Computed values

Task: estimate the DFT (r2SCAN) result for Ru at the Ir(111)/N-terminated wurtzite AlN(0001̄) coincidence interface (one solute atom per 0.77 nm², matched at 4:3 surface cells, rotated by 30°, AlN strained by 1% and 1%) (remark: this method missed its lab check; an idealized interface, with no sites tried inside the AlN; the fracture surfaces are metastable).
Answer: Rice-Wang change in the work of separation per solute atom (negative if embrittling) (solute on the Ir fracture surface) -0.06 eV and change in the work of separation per area (solute on the Ir fracture surface) -0.01 J/m²

Q: What does RPBE give for indium at the sigma-3 (110) CSL twist boundary of body-centred cubic Mo (one solute atom per 0.84 nm²) (remark: only its sign in r2SCAN was checked against measurements)?
A: The Rice-Wang change in the work of separation per solute atom (negative if embrittling) (solute at its most stable site on either fracture surface) is -2.05 eV.

Task: estimate the DFT (PBEsol) result for Sn at the coincidence interface of W(001) with TiN(001) (one solute atom per 0.80 nm², matched at 8:9 surface cells, rotated by 45°, TiN strained by -0.2% and -0.2%) (remark: the same calculation in r2SCAN missed its lab check; an idealized interface, with no sites tried inside the TiN).
Answer: Rice-Wang change in the work of separation per solute atom (negative if embrittling) (solute on the W fracture surface) -2.37 eV

Task: estimate the DFT (r2SCAN) result for Cu substituting for Si at the coincidence CoSi₂–w-AlN interface (Si-terminated CoSi₂(111), N-terminated AlN(0001̄)) (one solute atom per 1.10 nm², matched at 9:13 surface cells, rotated by 13.9°, AlN strained by 0.7% and 0.7%) (remark: this method missed its lab check; an idealized interface, with no sites tried inside the AlN; the conductor would break within itself first).
Answer: Rice-Wang change in the work of separation per solute atom (negative if embrittling) (solute on the CoSi2 fracture surface) 0.96 eV and change in the work of separation per area (solute on the CoSi2 fracture surface) 0.14 J/m²

Q: What does RPBE+D4 give for Sn at the coincidence interface of Cu(111) with two sheets of 2H-MoS2 (one solute atom per 1.04 nm², matched at 19:12 surface cells, rotated by 6.6°, MoS2 strained by -0.2% and -0.2%) (remark: the same calculation in r2SCAN missed its lab check; an idealized interface, with no sites tried inside the MoS2; includes a transfer of charge that parted faces wouldn't have)?
A: The Rice-Wang change in the work of separation per solute atom (negative if embrittling) (solute on the MoS2 fracture surface) is 1.50 eV.

Task: estimate the RPBE result for Ag at the coincidence interface of Ru(0001) with β-Si₃N₄(0001) (one solute atom per 1.58 nm², matched at 25:3 surface cells, rotated by 30°, Si3N4 strained by 2.6% and 2.6%) (remark: the same calculation in r2SCAN missed its lab check; an idealized interface, with no sites tried inside the Si3N4; the fracture surfaces are metastable; includes a transfer of charge that parted faces wouldn't have).
Answer: Rice-Wang change in the work of separation per solute atom (negative if embrittling) (solute on the Si3N4 fracture surface) 0.20 eV

Q: What does RPBE give for Ar at the coincidence interface of Cu(111) with N-terminated TiN(111) (one solute atom per 0.66 nm², matched at 4:3 surface cells, rotated by 30°, TiN strained by -2.4% and -2.4%) (remark: the same calculation in r2SCAN missed its lab check; an idealized interface, with no sites tried inside the TiN)?
A: The Rice-Wang change in the work of separation per solute atom (negative if embrittling) (solute on the TiN fracture surface) is -4.89 eV.

Task: estimate the DFT (PBEsol) result for Au at the coincidence interface of Mo(110) with TiN(001) (one solute atom per 0.84 nm², matched at 12:10 surface cells, rotated by 26.2°, TiN strained by -1.9% and -4.1%) (remark: the same calculation in r2SCAN missed its lab check; an idealized interface, with no sites tried inside the TiN; the fracture surfaces are metastable).
Answer: Rice-Wang change in the work of separation per solute atom (negative if embrittling) (solute on the TiN fracture surface) 1.10 eV

Q: What does DFT (r2SCAN) give for Bi solute atom in the Σ9 (114)/[11̄0] symmetric tilt GB of face-centred cubic Cu (one solute atom per 1.08 nm²) (remark: only its sign was checked against measurements)?
A: The Rice-Wang change in the work of separation per solute atom (negative if embrittling) (solute at its most stable site on either fracture surface) is -2.09 eV and the change in the work of separation per area (solute at its most stable site on either fracture surface) is -0.31 J/m².

Task: estimate the DFT (r2SCAN) result for As substituting for Si at the (114)[1-10] symmetric tilt grain boundary in C11b WSi2 (one solute atom per 0.82 nm²) (remark: not checked against measurements).
Answer: Rice-Wang change in the work of separation per solute atom (negative if embrittling) (solute left where the cleavage finds it) -0.35 eV

Task: estimate the RPBE result for Ru solute atom in the Σ9 (221)/[11̄0] symmetric tilt GB of face-centred cubic Ir (one solute atom per 0.89 nm²) (remark: only its sign in r2SCAN was checked against measurements).
Answer: Rice-Wang change in the work of separation per solute atom (negative if embrittling) (solute at its most stable site on either fracture surface) -0.07 eV

Task: estimate the RPBE+D4 result for Ru substituting for Ni at the coincidence interface of NiAl(110) with two sheets of graphene (one solute atom per 1.04 nm², matched at 9:20 surface cells, rotated by 30°, graphene strained by 0.8% and -1.2%) (remark: the same calculation in r2SCAN missed its lab check; an idealized interface, with no sites tried inside the graphene).
Answer: Rice-Wang change in the work of separation per solute atom (negative if embrittling) (solute on the NiAl fracture surface) 0.02 eV